formula	space group	case	experimental value	method	remark	ionization energy [eV]
orthorhombic CdSb2	#33	(100) facet, 11.3 Å thick layer	-	r²SCAN	-	4.6
wurtzite MgO	P63mc	(11-20) surface, 9.9 Å film	MgO (Fm-3m): ionisation energy 6.7 eV (MIES)	revPBE+D3(BJ)	-	5.4
2H-SiC	P63mc	(11-20) surface, 12.3 Å film, hydrogen-capped	-	GGA-PBE	-	5.0
tetragonal AgO4I	#121	(100) facet, 13.0 Å thick layer	-	RPBE	-	6.5
InAlN2	Pmn21	(100) surface, 6.6 Å film	-	GGA-PBEsol	-	5.6
In2AlAs3	P3m1	(11-20) surface, 6.4 Å film	-	GGA-PBE	-	5.1
m-ZrO2	-	(001) facet, 7.8 Å thick layer	-	HSE06@PBE	-	8.4
C	Fd-3m	(111) surface, 12.3 Å film, hydrogen-capped	-	HSE06	-	4.2
orthorhombic HfZrO4	#65	(100) facet, 13.7 Å thick layer	-	HSE06@PBE	-	8.6
monoclinic Al6As5P	#8	(010) facet, 6.0 Å thick layer	-	PBE+D3	-	5.4
KCNS	Pbcm	(010) surface, 16.4 Å film	-	HSE06@PBE	-	6.6
rhombohedral GeSb2STe3	#160	ultrathin sheet, 1-layer slab	-	LDA	doubtful	4.6